Compound & Space group & System & Method & Average nearest-neighbor distance ⟨d$_{NN}$⟩ [Å] & Slab thickness d between the centres of the outermost atoms [Å] & Shortest interatomic contact [Å] \\
\hline
Pb$_{3}$SeTe$_{2}$ (10-10) surface & P-3m1 & 11.6-Å-thick slab & PBEsol & 3.002 & 10.51 & 2.858 \\
zeta-Fe2N-type W$_{2}$C (001) surface & - & 10.4-Å-thick slab & PBEsol & 2.080 & 8.947 & 2.056 \\
NiAs-type SnIr (11-20) surface & P6$_{3}$/mmc & 4.0-Å-thick slab & PBE & 2.592 & 2.180 & 2.579 \\
ZnMgF$_{4}$ (100) surface & Cmmm & 9.7-Å-thick slab & LDA & 1.938 & 8.962 & 1.880 \\
O3-CoNaO$_{2}$ (11-20) surface & - & 5.8-Å-thick slab & PBEsol & 1.957 & 4.980 & 1.814 \\
AgAuSn & I4mm & (100) surface, 7.3 Å film & PBEsol & 2.786 & 5.525 & 2.746 \\
ZnBe$_{3}$O$_{4}$ (010) surface & Amm2 & 10.2-Å-thick slab & PBE & 1.628 & 9.066 & 1.508 \\
LiPtSc$_{2}$ (110) surface & Fm-3m & 9.3-Å-thick slab & PBE & 2.759 & 7.499 & 2.636 \\